{"compound": "B₂AsP", "space_group": "Cmmm", "method": "r2SCAN+rVV10", "net magnetic moment [μB/atom]": 0.00}
{"compound": "Zn₂InTaO₆", "space_group": "R3", "method": "DFT-r2SCAN", "density [g/cm³]": 7.62, "energy above competing phases [meV/atom]": 49, "cohesive energy [eV/atom]": 5.22}
{"compound": "CdIr2Se4", "space_group": "Fd-3m", "method": "DFT-HSE06", "calculated least direct gap [eV]": 1.75, "calculated band gap with spin-orbit coupling [eV]": 1.63}
{"compound": "Ca₂PbZrO₆", "space_group": "P2₁/c", "method": "DFT-HSE06", "calculated band gap [eV]": 3.82}
{"compound": "SrHf2O5", "space_group": "Amm2", "method": "DFT-r2SCAN", "shear modulus [GPa]": 76, "Young's modulus [GPa]": 199}
{"compound": "YAgS2", "space_group": "R-3m", "method": "DFT-r2SCAN", "calculated least direct gap [eV]": 3.08}
{"compound": "ZnInAl₄As₅Te", "space_group": "Pmc2₁", "method": "DD-r2SCANH with spin-orbit coupling", "calculated band gap [eV]": 2.32}
{"compound": "In₁₃Ga₁₄Sn₂P₂₇", "space_group": "Pm", "method": "r2SCANh", "net magnetic moment [μB/atom]": 0.00}